Calculated properties

Nb<sub>2</sub>Pt (space group I4/mcm, tetragonal) by r²SCAN → formation energy per atom -0.5 eV per atom
Na<sub>2</sub>YBiO<sub>4</sub> (space group P2/m, monoclinic) by HSE06 → formation energy per atom -2.0 eV per atom
Cs<sub>4</sub>Sn<sub>4</sub>BrCl<sub>11</sub> (space group Pm, monoclinic) by r2SCAN+D3(BJ) (remark: doubtful: it includes the strain energy of another functional's geometry) → formation energy per atom -1.7 eV per atom
Al<sub>5</sub>Ga (space group Cmmm, orthorhombic) by MS2 (remark: doubtful: it includes the strain energy of another functional's geometry) → formation energy per atom 0.0 eV per atom
GaAl3N3P (space group Amm2) by RPA@r2SCAN (remark: doubtful: it includes the strain energy of another functional's geometry) → formation energy per atom -0.9 eV per atom
InAl<sub>2</sub>GaAsSb<sub>3</sub> (space group Pm, monoclinic) by r²SCAN → formation energy per atom -0.3 eV per atom
Al4Se3S3 (space group Cm) by LDA (remark: doubtful: it includes the strain energy of another functional's geometry) → formation energy per atom -1.0 eV per atom
ScPt<sub>2</sub>Ag (space group I4/mmm, tetragonal) by vdW-DF-cx → formation energy per atom -0.8 eV per atom
RbSnH (space group Ama2, orthorhombic) by PET-OMAD-S (machine-learned potential) → formation energy per atom -0.2 eV per atom
Ge<sub>3</sub>C (space group Imm2, orthorhombic) by HSE06 → formation energy per atom 0.7 eV per atom
TlGaPBi (space group Cc, monoclinic) by HSE06 → formation energy per atom 0.0 eV per atom
InSn<sub>2</sub> (space group I4/mmm, tetragonal) by r²SCAN → formation energy per atom 0.2 eV per atom
HfTaSi (space group Ima2, orthorhombic) by GGA-PBEsol → formation energy per atom -0.7 eV per atom
CrGeF6 (space group R-3) by HSE06 (remark: doubtful: it includes the strain energy of another functional's geometry) → formation energy per atom -2.6 eV per atom
MgSn8 (space group I4/mmm) by HSE06 → formation energy per atom 0.1 eV per atom
Zn<sub>4</sub>STe<sub>3</sub> (space group Pmm2, orthorhombic) by SevenNet-0 (machine-learned potential) → formation energy per atom -0.5 eV per atom
CaHfSiO<sub>5</sub> (space group C2/c, monoclinic) by LDA → formation energy per atom -3.6 eV per atom
YLuO4 (space group C2/m) by MACE-MPA-0 (machine-learned potential) → formation energy per atom -3.2 eV per atom
MgSiO<sub>3</sub> (space group Ibam, orthorhombic) by r2SCAN+D3(BJ) (remark: doubtful: it includes the strain energy of another functional's geometry) → formation energy per atom -3.0 eV per atom [experimental value: Mg2Si2O6 (enstatite, Pbca): formation enthalpy = -3089.4 kJ/mol (298 K)]
As<sub>3</sub>AlN<sub>3</sub>Sb (space group Cm, monoclinic) by r2SCAN-L → formation energy per atom 0.2 eV per atom
SbClBr<sub>2</sub> (space group P1, triclinic) by rVV10 (remark: doubtful: it relaxed to a cell whose proportions differ from the given one's by over 8%) → formation energy per atom -0.9 eV per atom
RbSnAs (space group R3m, rhombohedral) by GGA-PBEsol → formation energy per atom -0.4 eV per atom
Mg<sub>3</sub>Zn<sub>3</sub>Se<sub>5</sub>Te (space group P3m1, trigonal) by vdW-DF3-opt1 → formation energy per atom -0.9 eV per atom
Ca<sub>2</sub>MnO<sub>3</sub> (space group Immm, orthorhombic) by r²SCAN → formation energy per atom -2.8 eV per atom
Se2S (space group C2) by MACE-MPA-0+D3(BJ) (machine-learned potential) → formation energy per atom 0.0 eV per atom
Pd<sub>3</sub>Sn (space group Pmmn, orthorhombic) by MS-B86bl → formation energy per atom -0.5 eV per atom
LaCu<sub>4</sub>In (space group F-43m, cubic) by GGA-PBEsol → formation energy per atom -0.2 eV per atom
Pb2GeSn (space group P-4m2) by r2SCAN+rVV10 → formation energy per atom 0.2 eV per atom
YIn<sub>3</sub>O<sub>6</sub> (space group R3, rhombohedral) by MACE-MPA-0 (machine-learned potential) → formation energy per atom -2.2 eV per atom
Mg<sub>4</sub>SSe<sub>3</sub> (space group Amm2, orthorhombic) by r²SCAN → formation energy per atom -1.5 eV per atom
TiTaO<sub>4</sub> (space group I4<sub>1</sub>md, tetragonal) by AM05 (remark: doubtful: it includes the strain energy of another functional's geometry) → formation energy per atom -2.8 eV per atom
AuAg<sub>4</sub>Sn (space group C2/m, monoclinic) by r²SCAN → formation energy per atom 0.0 eV per atom